First-principles data

* HSeZr2 [P3m1]: BEEF-vdW mass density 6.39 g/cm³, density of states at the Fermi level 0.67 per eV per atom
* BLuPt3 [P4mm]: r2SCAN mass density 16.52 g/cm³, E_compound − E_competing phases -55 meV per atom, crystal binding energy relative to isolated atoms 6.46 eV per atom, density of states at the Fermi level 0.17 per eV per atom
* O6Sn2Zr [Pbcn]: r2SCAN mass density 6.48 g/cm³, E_compound − E_competing phases 31 meV per atom, crystal binding energy relative to isolated atoms 5.71 eV per atom
* CaCN2 (calcium cyanamide) [R-3m]: r2SCAN mass density 2.30 g/cm³, E_compound − E_competing phases -453 meV per atom, crystal binding energy relative to isolated atoms 5.84 eV per atom; vs experimental value: density = 2.29 g/cm³ (hexagonal, 298 K)
* Se4TaTi [Cm]: r2SCAN+rVV10 mass density 6.72 g/cm³, E_compound − E_competing phases 76 meV per atom, crystal binding energy relative to isolated atoms 5.06 eV per atom, density of states at the Fermi level 0.17 per eV per atom
* GaGe3V4 [I4/mcm]: LDA mass density 7.66 g/cm³, density of states at the Fermi level 0.76 per eV per atom
* Rh3SnB [Pm-3m]: r2SCAN mass density 10.47 g/cm³, E_compound − E_competing phases 57 meV per atom, crystal binding energy relative to isolated atoms 5.55 eV per atom, density of states at the Fermi level 0.30 per eV per atom
* CuGaMg [Imma]: r2SCAN mass density 5.69 g/cm³, E_compound − E_competing phases 6 meV per atom, crystal binding energy relative to isolated atoms 3.02 eV per atom, density of states at the Fermi level 0.26 per eV per atom
* Mo6PbSe8 Chevrel phase: r2SCAN+rVV10 mass density 7.40 g/cm³, E_compound − E_competing phases 8 meV per atom, crystal binding energy relative to isolated atoms 4.66 eV per atom, density of states at the Fermi level 0.45 per eV per atom; vs experimental value: Pb0.5Mo3Se4 (alloy, rhombohedral, R-3): density = 7.44 g/cm³ (calculated from X-ray cell)
* Cu2O2Sr [I4_1/amd]: r2SCAN mass density 5.62 g/cm³, E_compound − E_competing phases 29 meV per atom, crystal binding energy relative to isolated atoms 4.58 eV per atom; vs experimental value: density = 5.51 g/cm³ (single crystal, direct density measurement)
* Ir2ScSi2 [I4/mmm]: r2SCAN mass density 10.33 g/cm³, E_compound − E_competing phases -4 meV per atom, crystal binding energy relative to isolated atoms 6.58 eV per atom, density of states at the Fermi level 0.38 per eV per atom
* Ba3NiIr [R3m]: r2SCAN+rVV10 mass density 5.68 g/cm³, crystal binding energy relative to isolated atoms 3.95 eV per atom, density of states at the Fermi level 0.32 per eV per atom